{"formula": "orthorhombic BiFe2SbO8", "sg": "Immm, No. 71", "xc": "HSE", "remark": "not the ground state; doubtful: the cell and its end members may not have kept one structure", "mixing energy relative to FeBiO4 and FeSbO4 in the Cmmm structure [meV per atom]": 3.544}